{"formula": "CuSi2P3", "sg": "Cc", "xc": "DFT-r2SCAN", "electronic contribution to the dielectric constant from r2SCAN": 12.66}
{"formula": "Na2CuF4", "sg": "P21/c", "xc": "r2SCAN+U", "remark": "without scattering by spins", "κL along a at 300 K (BTE, r2SCAN+U) [W/(m·K)]": 2.65, "r2SCAN+U phonon thermal conductivity in the b direction at 300 K from the Boltzmann transport equation [W/(m·K)]": 2.12, "phonon thermal conductivity in the c direction at 300 K from the BTE with r2SCAN+U force constants [W/(m·K)]": 2.15, "lattice thermal conductivity along the most conductive direction at 300 K (BTE, r2SCAN+U) [W/(m·K)]": 3.08, "κl,avg (300 K, isotopically pure, BTE, r²SCAN+U) [W/(m·K)]": 2.32}
{"formula": "ThCoGe2", "sg": "Cmcm", "xc": "Ziman's formula (on r2SCAN's electron-phonon coupling, with PBEsol's spin-orbit correction)", "d ln ρe-ph/dT at T = 300 K (r2SCAN, SOC-corrected where applicable) [% per K]": 0.357}
{"formula": "RuIr2Te6", "sg": "C2/m", "xc": "Boltzmann equation in r2SCAN", "remark": "without scattering by electrons; metallic, and in good metals electrons carry most of the heat; the lattice part leaves out scattering by electrons, so may be too high", "lattice thermal conductivity anisotropy κ_max/κ_min at 300 K (r2SCAN)": 3.16, "smallest principal value of the lattice thermal conductivity tensor at 300 K calculated with the r²SCAN functional [W/(m·K)]": 7.82, "orientation-averaged phonon thermal conductivity at 300 K from r²SCAN Boltzmann transport calculations [W/(m·K)]": 14.25}
{"formula": "ZnAlSbTe", "sg": "R3m", "xc": "r2SCAN+rVV10", "formation energy [eV atom⁻¹]": -0.38}
{"formula": "CaCu5-type GdFe5", "sg": "P6/mmm", "xc": "DFT-r2SCAN", "elastic shear modulus [GPa]": 63, "elastic modulus [GPa]": 160}
{"formula": "Sr2Ir2Sn", "sg": "C2/c", "xc": "r2SCAN+rVV10", "bulk modulus K [GPa]": 81}
{"formula": "Cr6O11", "sg": "P-1", "xc": "r2SCAN+U", "elastic shear modulus [GPa]": 115, "elastic modulus [GPa]": 295}
{"formula": "CuAlGeSe4", "sg": "I-4", "xc": "perturbation theory (r2SCAN)", "ε∞ (AMSET input)": 8.3}
{"formula": "MnNb3S6", "sg": "P6_322", "xc": "DFT-r2SCAN", "optical transmission window width above the lowest-energy plasmon [eV]": 0.75, "bandwidth of hyperbolic dispersion [eV]": 0.13, "metric chroma (C*)": 1, "L*": 68, "CIE a*": 0.00, "b* (yellowness/blueness)": -1}
{"formula": "AlPSe2S2", "sg": "P1", "case": "no spin", "xc": "r2SCAN+rVV10", "volume per atom [Å3/atom]": 26.9}
{"formula": "ErFe6Sn4Ge2", "sg": "P6/mmm", "xc": "DFT-r2SCAN", "formation energy [eV atom⁻¹]": -0.15}
{"formula": "LaTeCl", "sg": "P4/nmm", "xc": "r2SCAN's bands fitted to HSE06's (with spin-orbit coupling)", "band gap used in the calculation (HSE06 with spin-orbit coupling) [eV]": 0.72}
{"formula": "CaZr(BO3)2", "sg": "R-3", "xc": "DFT-HSE06", "computed smallest valence-to-conduction band separation at the same k-point [eV]": 6.34, "computed SOC-corrected band gap [eV]": 6.34, "ρ [g/cm³]": 3.63, "ΔE vs. competing phases [meV per atom]": 8}
{"formula": "Sc2VO5", "sg": "P1", "xc": "DFT-r2SCAN", "bulk modulus K [GPa]": 179}
{"formula": "HfVB4", "sg": "P6/mmm", "case": "(10-13) surface plane", "xc": "DFT-r2SCAN", "surface formation energy [J/m²]": 2.91}